Simulation summary

Task: estimate the PBEsol result for the (100) surface of V2CoNi2Si4 (I4mm) (3.8 Å film).
Answer: WF 4.55 eV

Task: estimate the LDA result for Mg5PbNb2Ir8 (P4/mmm) (far pair) (remark: doubtful: the average over energy may be far from the value at the Fermi level itself, and can even change the other way).
Answer: density of electronic states g(E) within roughly 0.4 eV on either side of the Fermi level 0.426 states/eV per atom